DFT results

formula	space group	case	functional	result
SnZnCuRu	F-43m	-	HSEsol	density of states within about 0.2 eV of the Fermi level 0.405 states/eV per atom; mean Fermi velocity 7.596 10⁵ m/s
AlLa2Si	Pmc2_1	-	PBEsol	density of states within about 0.2 eV of the Fermi level 0.988 states/eV per atom; shear modulus (Hill average) 30.61 GPa; Young's modulus (Hill average) 78.54 GPa; Poisson's ratio (Hill average) 0.283; longitudinal speed of sound in a polycrystal 4.392 km/s; transverse speed of sound in a polycrystal 2.416 km/s
Mn3Mo	Immm	-2.4% biaxial strain in the (001) plane, other dimensions held	PBEsol	density of states within about 0.2 eV of the Fermi level 1.457 states/eV per atom; mean Fermi velocity 2.458 10⁵ m/s; spin polarisation near the Fermi level 43.34 %; largest spin moment on one atom 1.333 μB; energy relative to the unstrained cell 25.83 meV/atom; mean in-plane stress, positive in tension -15.03 GPa
Al5Nb3As	C2	-	HSE06	density of states within about 0.2 eV of the Fermi level 0.204 states/eV per atom; shear modulus (Hill average) 81.43 GPa; Young's modulus (Hill average) 205.3 GPa; Poisson's ratio (Hill average) 0.261; longitudinal speed of sound in a polycrystal 6.748 km/s; transverse speed of sound in a polycrystal 3.838 km/s
Al3WTi2	R-3m	-	LDA	density of states within about 0.2 eV of the Fermi level 0.774 states/eV per atom
NbNiTe	P3m1	constrained to the NiSbTe lattice	rVV10	density of states within about 0.2 eV of the Fermi level 0.861 states/eV per atom; mean Fermi velocity 1.650 10⁵ m/s; spin polarisation near the Fermi level 52.90 %; largest spin moment on one atom 0.565 μB
Ti2TaN3	Immm	-	MS-B86bl	density of states within about 0.2 eV of the Fermi level 0.408 states/eV per atom
AgCuAl6	P4/mmm	-	r2SCAN	density of states within about 0.2 eV of the Fermi level 0.348 states/eV per atom